First-principles data

Task: estimate the r2SCAN meta-GGA result for LaY2Cu4Ga2 [C2/m].
Answer: ⟨V_Bader⟩(La) 23.9 Å³, ⟨V_Bader⟩(Y) 17.0 Å³, ⟨V_Bader⟩(Cu) 18.4 Å³ and ⟨V_Bader⟩(Ga) 21.8 Å³

Q: What does r2SCAN meta-GGA give for Li3AmAs2 [P-3m1]?
A: The ⟨V_Bader⟩(Li) is 3.6 Å³, the ⟨V_Bader⟩(Am) is 22.4 Å³ and the ⟨V_Bader⟩(As) is 38.0 Å³.

Task: estimate the r2SCAN+U result for Cu3RuO6 [R-3].
Answer: ⟨V_Bader⟩(Cu) 9.3 Å³, ⟨V_Bader⟩(Ru) 9.3 Å³ and ⟨V_Bader⟩(O) 10.9 Å³

Task: estimate the r2SCAN meta-GGA result for Mg6Au5 [Immm].
Answer: ⟨V_Bader⟩(Mg) 6.3 Å³ and ⟨V_Bader⟩(Au) 33.4 Å³

Q: What does r2SCAN meta-GGA give for Ti2VIn [P4/mmm]?
A: The ⟨V_Bader⟩(Ti) is 13.6 Å³, the ⟨V_Bader⟩(V) is 17.2 Å³ and the ⟨V_Bader⟩(In) is 25.2 Å³.

Q: What does r2SCAN meta-GGA give for NaTlCa2O4 [Imma]?
A: The ⟨V_Bader⟩(Na) is 7.8 Å³, the ⟨V_Bader⟩(Tl) is 16.8 Å³, the ⟨V_Bader⟩(Ca) is 11.4 Å³ and the ⟨V_Bader⟩(O) is 15.1 Å³.

Task: estimate the r2SCAN+rVV10 result for TcBr2 [C2/m].
Answer: ⟨V_Bader⟩(Tc) 17.0 Å³ and ⟨V_Bader⟩(Br) 31.9 Å³

Task: estimate the r2SCAN meta-GGA result for Chevrel-phase YMo6Se8.
Answer: ⟨V_Bader⟩(Y) 16.2 Å³, ⟨V_Bader⟩(Mo) 14.2 Å³ and ⟨V_Bader⟩(Se) 26.0 Å³

Task: estimate the r2SCAN meta-GGA result for Li3TbAs2 [P-3m1].
Answer: ⟨V_Bader⟩(Li) 3.5 Å³, ⟨V_Bader⟩(Tb) 17.8 Å³ and ⟨V_Bader⟩(As) 38.3 Å³

Task: estimate the r2SCAN meta-GGA result for CaAgZnGe2 [I-4m2].
Answer: ⟨V_Bader⟩(Ca) 14.5 Å³, ⟨V_Bader⟩(Ag) 21.1 Å³, ⟨V_Bader⟩(Zn) 16.2 Å³ and ⟨V_Bader⟩(Ge) 23.5 Å³

Task: estimate the r2SCAN meta-GGA result for SrMgGa2 [Pnma].
Answer: ⟨V_Bader⟩(Sr) 21.1 Å³, ⟨V_Bader⟩(Mg) 9.3 Å³ and ⟨V_Bader⟩(Ga) 34.7 Å³

Q: What does r2SCAN meta-GGA give for BaSc2O4 [Fd-3m]?
A: The ⟨V_Bader⟩(Ba) is 25.5 Å³, the ⟨V_Bader⟩(Sc) is 9.0 Å³ and the ⟨V_Bader⟩(O) is 15.5 Å³.

Task: estimate the r2SCAN+U result for CeZrV2O6 [R3].
Answer: ⟨V_Bader⟩(Ce) 17.3 Å³, ⟨V_Bader⟩(Zr) 10.7 Å³, ⟨V_Bader⟩(V) 8.8 Å³ and ⟨V_Bader⟩(O) 12.7 Å³

Q: What does r2SCAN meta-GGA give for Co3NiRh4 [I4/mmm]?
A: The ⟨V_Bader⟩(Co) is 10.4 Å³, the ⟨V_Bader⟩(Ni) is 10.6 Å³ and the ⟨V_Bader⟩(Rh) is 14.9 Å³.

Q: What does r2SCAN meta-GGA give for ScNiPdGa [F-43m]?
A: The ⟨V_Bader⟩(Sc) is 9.8 Å³, the ⟨V_Bader⟩(Ni) is 15.2 Å³, the ⟨V_Bader⟩(Pd) is 19.2 Å³ and the ⟨V_Bader⟩(Ga) is 14.7 Å³.

Task: estimate the r2SCAN meta-GGA result for BaAgSi [Immm].
Answer: ⟨V_Bader⟩(Ba) 28.6 Å³, ⟨V_Bader⟩(Ag) 28.1 Å³ and ⟨V_Bader⟩(Si) 27.6 Å³